DFT results

Formula	System	Functional	Remark	⁴⁷Ti quadrupolar coupling constant [MHz]
anatase TiO2	copper substituting for titanium, charge -2, spin 1/2, about C2v symmetry, nucleus: Ti with 6 O at 1.85 to 2.01 Å, 3.72 Å from the atom with the most spin, mean of 2 alike	PBEsol on HSE06 geometries	not checked against measurements	-15.3